DFT results

Crystal; Space group; Functional; Largest shear thickness coupling k2 [%]; Largest clamped film e31f [C/m²]; Largest harvesting figure [GPa]
cubic ZrRhAs; F-43m, cubic; DFT-r2SCAN; 0.1; 0.11; 0.06
LiAlSi; F-43m; DFT-r2SCAN; 2.3; 0.48; 1.6
trigonal MgMnTeO6; P312, trigonal; r2SCAN+U and HSE06; 0.5; 0.33; 0.99
triclinic GaPOS3; P1, triclinic; DFT-r2SCAN; 1.9; 0.26; 0.89
B3 BeSe; -; DFT-r2SCAN; 1.5; 0.27; 1.1
Gd5Y11O24; P1; r2SCAN and HSE06; 0.0; 0.01; 0
hexagonal La3MnGaSe7; P63, hexagonal; r2SCAN+rVV10 and HSE06; 20.8; 1.55; 9.9
CsH2PO4; P21; DFT-r2SCAN; 0.9; 0.09; 0.16
hexagonal Gd3MnAlS7; P63, hexagonal; r2SCAN and HSE06; 5.3; 0.51; 1.8
orthorhombic PdSeS; P212121, orthorhombic; r2SCAN+rVV10 and r2SCAN; 0.0; 0.03; 0.01
tetragonal Mg2HgZn2Se5; I-4m2, tetragonal; r2SCAN+rVV10 and r2SCAN; 3.5; 0.33; 1.1
orthorhombic Ca2AgBiS4; Fmm2, orthorhombic; DFT-r2SCAN; 24.4; 1.33; 4.6